Calculated properties

TiN(100) (clean surface), inhibitor layer of pyridine (bound by pyridine → C5H4N* + ½ H2), 1.78 nm² cell by rev-vdW-DF2//r2SCAN+rVV10 (remark: r2SCAN+rVV10 missed its lab check on layers' densities and losses; its electronic state is in doubt) => reaction energy per added molecule (from 0 to 0.6 per nm²) -0.61 eV, reaction energy per added molecule (from 0.6 to 1.1 per nm²) -0.69 eV, reaction energy per added molecule (from 1.1 to 1.7 per nm²) -0.64 eV, reaction energy per added molecule (from 1.7 to 2.2 per nm²) -0.69 eV, reaction energy per added molecule (from 2.2 to 2.8 per nm²) -0.64 eV, reaction energy per added molecule (from 2.8 to 3.4 per nm²) -0.66 eV
amorphous Al2O3 with 7.2 OH/nm², inhibitor layer of imidazole (bound by imidazole → imidazole*), 1.11 nm² cell by ωB97M-V//r2SCAN+rVV10 (remark: r2SCAN+rVV10 missed its lab check on layers' densities and losses; one more molecule would fit; one patch of a glass that a learned potential made; the slab has a lower form) => reaction energy per added molecule (from 0.9 to 1.8 per nm²) -1.15 eV, reaction energy per added molecule (from 1.8 to 2.7 per nm²) -0.64 eV
adsorbate-free monoclinic HfO2(-111) surface, ordered monolayer of the carboxylic acid C9H18O2 (R-COOH → RCOO* + H*, R = octyl, H* on a surface anion) by r2SCAN+rVV10 on rev-vdW-DF2 geometries (remark: not checked against measurements; a small difference, which magnifies errors) => reaction energy per added molecule (on going from 2.29 to 4.58 per nm², negative if favourable) -2.2 eV
β-Si3N4(0001) slab carrying 6.0 OH and 6.0 NH surface groups per nm², inhibitor layer of butanal (bound by butanal + H* → C4H9O*), 1.50 nm² cell by HSE06-D3(BJ)//r2SCAN+rVV10 (remark: r2SCAN+rVV10 missed its lab check on layers' densities and losses; the slab has a lower form; this layer may not form) => reaction energy per added molecule (from 0 to 0.7 per nm²) -0.92 eV, reaction energy per added molecule (from 0.7 to 1.3 per nm²) -0.93 eV, reaction energy per added molecule (from 1.3 to 2 per nm²) -0.95 eV, reaction energy per added molecule (from 2 to 2.7 per nm²) -0.69 eV, reaction energy per added molecule (from 2.7 to 3.3 per nm²) -0.61 eV, reaction energy per added molecule (from 3.3 to 4 per nm²) -0.51 eV
clean (110) surface of molybdenum, inhibitor layer of phenol (bound by phenol → C6H5O* + ½ H2), 1.54 nm² cell by optB88-vdW//r2SCAN+rVV10 (remark: r2SCAN+rVV10 missed its lab check on layers' densities and losses) => reaction energy per added molecule (from 0 to 0.7 per nm²) -2.85 eV, reaction energy per added molecule (from 0.7 to 1.3 per nm²) -2.90 eV, reaction energy per added molecule (from 1.3 to 2 per nm²) -3.54 eV, reaction energy per added molecule (from 2 to 2.6 per nm²) -2.60 eV
clean (110) surface of tungsten, inhibitor layer of 1-octanethiol (bound by OctSH → C8H17S* + ½ H2), 1.48 nm² cell by optB88-vdW//r2SCAN+rVV10 (remark: r2SCAN+rVV10 missed its lab check on layers' densities and losses) => reaction energy per added molecule (from 0 to 0.7 per nm²) -3.04 eV, reaction energy per added molecule (from 0.7 to 1.3 per nm²) -3.19 eV, reaction energy per added molecule (from 1.3 to 2 per nm²) -3.06 eV, reaction energy per added molecule (from 2 to 2.7 per nm²) -2.67 eV, reaction energy per added molecule (from 2.7 to 3.4 per nm²) -2.81 eV, reaction energy per added molecule (from 3.4 to 4 per nm²) -3.66 eV
bare Ru(0001), inhibitor layer of diethyl sulfide (bound by Et2S → C2H5S* + C2H5*), 1.57 nm² cell by optB88-vdW//r2SCAN+rVV10 (remark: r2SCAN+rVV10 missed its lab check on layers' densities and losses; this form may be reached only by further steps) => reaction energy per added molecule (from 0 to 0.6 per nm²) -2.78 eV, reaction energy per added molecule (from 0.6 to 1.3 per nm²) -2.52 eV, reaction energy per added molecule (from 1.3 to 1.9 per nm²) -2.48 eV, reaction energy per added molecule (from 1.9 to 2.5 per nm²) -2.15 eV, reaction energy per added molecule (from 2.5 to 3.2 per nm²) -1.32 eV
amorphous SiO2 with 4.1 OH/nm², inhibitor layer of 2,2,6,6-tetramethyl-3,5-heptanedione (enol) (bound by Hthd + OH* → C11H19O2* + H2O), 1.45 nm² cell by r2SCAN+rVV10 (remark: this method missed its lab check on layers' densities and losses; one patch of a glass that a learned potential made; the slab has a lower form) => reaction energy per added molecule (from 0 to 0.7 per nm²) -0.27 eV
adsorbate-free Cu2O(111), ordered monolayer of the thiol C6HF5S (R-SH → RS* + H*, R = pentafluorophenyl, H* on a surface anion) by optB88-vdW on rev-vdW-DF2 geometries (remark: not checked against measurements; a non-stoichiometric surface may be more stable; a small difference, which magnifies errors; at one density or more, the molecules pull a cation off the surface, and may etch it; at one density or more, includes a rearrangement of the surface) => reaction energy per added molecule (on going from 2.15 to 3.23 per nm², negative if favourable) -2.3 eV
pristine (111) facet of Au, ordered monolayer of the thiol C7H8S (R-SH → RS* + ½ H2, R = benzyl) by r2SCAN+rVV10 on rev-vdW-DF2 geometries (remark: not checked against measurements; without the metal adatoms that real thiolates bind; without the herringbone reconstruction; a small difference, which magnifies errors) => reaction energy per added molecule (on going from 3.43 to 3.92 per nm², negative if favourable) -0.9 eV, reaction energy per added molecule (on going from 3.92 to 4.58 per nm², negative if favourable) -1.5 eV
bare Cu(111), inhibitor layer of butanoic acid (bound by nPrCOOH → C4H7O2* + ½ H2), 1.48 nm² cell by RPBE//r2SCAN+rVV10 (remark: r2SCAN+rVV10 missed its lab check on layers' densities and losses) => reaction energy per added molecule (from 0 to 0.7 per nm²) 0.32 eV, reaction energy per added molecule (from 0.7 to 1.3 per nm²) 0.35 eV, reaction energy per added molecule (from 1.3 to 2 per nm²) 0.49 eV, reaction energy per added molecule (from 2 to 2.7 per nm²) 0.60 eV, reaction energy per added molecule (from 2.7 to 3.4 per nm²) 0.59 eV, reaction energy per added molecule (from 3.4 to 4 per nm²) 0.97 eV
clean C54-TiSi2(001), inhibitor layer of butanal (bound by butanal → C4H7O* + H*), 1.57 nm² cell by RPBE//r2SCAN+rVV10 (remark: r2SCAN+rVV10 missed its lab check on layers' densities and losses; the slab has a lower form) => reaction energy per added molecule (from 1.3 to 1.9 per nm²) -0.14 eV, reaction energy per added molecule (from 1.9 to 2.6 per nm²) 0.21 eV, reaction energy per added molecule (from 2.6 to 3.2 per nm²) 0.02 eV, reaction energy per added molecule (from 3.2 to 3.8 per nm²) 1.00 eV, reaction energy per added molecule (from 3.8 to 4.5 per nm²) 1.46 eV
adsorbate-free monoclinic ZrO2(-111) surface, ordered monolayer of the amine C18H39N (R-NH2 → RNH2*, R = octadecyl) by optB88-vdW on rev-vdW-DF2 geometries (remark: not checked against measurements; a small difference, which magnifies errors) => reaction energy per added molecule (on going from 2.25 to 4.51 per nm², negative if favourable) -2.7 eV
bare Co(0001), ordered monolayer of the phosphonic acid C4H11O3P (R-PO(OH)2 → RPO3H* + ½ H2, R = butyl) by optB88-vdW on rev-vdW-DF2 geometries (remark: not checked against measurements; a small difference, which magnifies errors) => reaction energy per added molecule (on going from 3.17 to 3.81 per nm², negative if favourable) -2.1 eV, reaction energy per added molecule (on going from 3.81 to 4.76 per nm², negative if favourable) -2.6 eV
bare rutile TiO2(110), ordered monolayer of the thiol C4H10S (R-SH → RS* + H*, R = butyl, H* on a surface anion) by r2SCAN+rVV10 on rev-vdW-DF2 geometries (remark: not checked against measurements; sensitive to the slab's thickness; a small difference, which magnifies errors; at one density or more, protons moved, so the layer isn't quite the equation's product) => reaction energy per added molecule (on going from 2.61 to 3.49 per nm², negative if favourable) -1.4 eV
amorphous Ta2O5 with 4.7 OH/nm², inhibitor layer of trimethoxy(propyl)silane (bound by Si(nPr)(OMe)3 + H* → SiC5H13O2* + CH4O), 1.27 nm² cell by HSE06-D3(BJ)//r2SCAN+rVV10 (remark: r2SCAN+rVV10 missed its lab check on layers' densities and losses; one patch of a glass that a learned potential made; the slab has a lower form) => reaction energy per added molecule (from 0 to 0.8 per nm²) -1.56 eV, reaction energy per added molecule (from 0.8 to 1.6 per nm²) -1.15 eV, reaction energy per added molecule (from 1.6 to 2.4 per nm²) -0.80 eV